Formula, Space group, Case, Functional, Remark, A_iso(¹⁷⁷Hf) [MHz], Dipolar ¹⁷⁷Hf hyperfine coupling constant T (A∥ = a_iso + 2T) [MHz]
monoclinic HfO2, P21/c, "N on O's site next to S on O's site, charge 0, spin 1/2, on the O site with 4 Hf at a mean 2.20 Å and the O site with 3 Hf at a mean 2.08 Å, about C1 symmetry, nucleus: Hf with 6 O at 2.04 to 2.27 Å and 1 S at 2.43 Å, 4.15 Å from the atom with the most spin", PBEsol on HSE06 geometries, this charge is never the stable one; the isotropic part lacks core polarization, 18.5, 2.07
HfO₄Zr, No. 7, "Si_{Hf}-Si_{Hf} pair, polar orthorhombic phase, Hf and Zr in alternate (001) planes, charge -1, spin 1/2, about C1 symmetry, nucleus: Hf with 7 O at 2.10 to 2.24 Å, 3.68 Å from the atom with the most spin", DD-PBE0 on HSE06 geometries, hardly checked against measurements for such a metal; this charge is never the stable one; the isotropic part lacks core polarization, 13.8, -0.34
alpha-quartz GeO₂, No. 152, "Al_{Ge}-Hf_{Ge} pair, charge 0, spin 1/2, about C1 symmetry, nucleus: Hf with 4 O at 1.91 to 2.03 Å, part of the defect, 2.03 Å from the atom with the most spin", r2SCAN on HSE06 geometries, "HSE06, which gave the structure, may spread the hole too far; the isotropic part lacks core polarization", -23.0, 4.51